Computed values

trigonal Bi4Sb2Se3 (space group P-3m1) was studied in HSE06+D3 (remark: without LO-TO splitting), where its top zone-centre optical mode equals 162 cm⁻¹.

trigonal Al3Ru2 (space group P-3m1) was studied in DFT (PBEsol) (remark: without LO-TO splitting), where its top zone-centre optical mode equals 372 cm⁻¹.

tetragonal C4HfSi3 (space group P-4m2) (in the TiSi3C4 lattice) was studied in DFT (r2SCAN) (remark: without LO-TO splitting), where its top zone-centre optical mode equals 914 cm⁻¹.

Within hybrid DFT (HSE06), c-trizirconium tetranitride (remark: without LO-TO splitting) is found to have a top zone-centre optical mode of 687 cm⁻¹.

GeSi5C2 (space group Pmm2) (+2.4% uniaxial strain along [100]) was studied in HISS (remark: without LO-TO splitting), where its top zone-centre optical mode equals 713 cm⁻¹.

orthorhombic CoIrNbRu (space group Pmmm) (+1.6% equibiaxial strain in (001), other strain components zero) was studied in DFT (PBEsol) (remark: without LO-TO splitting), where its top zone-centre optical mode equals 191 cm⁻¹.

Within DFT (r2SCAN), rhombohedral CaO6PbSrZr (space group R3) (-0.8% [1-100] uniaxial strain) (remark: without LO-TO splitting) is found to have a top zone-centre optical mode of 713 cm⁻¹.

Within DFT (PBEsol), rhombohedral AlNaO6Pb2 (space group R3) (remark: without LO-TO splitting) is found to have a top zone-centre optical mode of 601 cm⁻¹.

Within HISS, tetragonal BCMn4 (space group I422) (remark: without LO-TO splitting) is found to have a top zone-centre optical mode of 632 cm⁻¹.

monoclinic Ag2S3SeTl2 (space group C2) was studied in PET-MAD-S 1.6 (machine-learned potential) (remark: without LO-TO splitting), where its top zone-centre optical mode equals 280 cm⁻¹.

tetragonal GaTi3Zn2 (space group P4/mmm) (biaxially strained by -1.5% in the (001) plane) was studied in DFT (r2SCAN) (remark: without LO-TO splitting), where its top zone-centre optical mode equals 265 cm⁻¹.

Within DFT (r2SCAN), In3Ga3NAs5 (space group Pmm2) (remark: without LO-TO splitting) is found to have a top zone-centre optical mode of 507 cm⁻¹.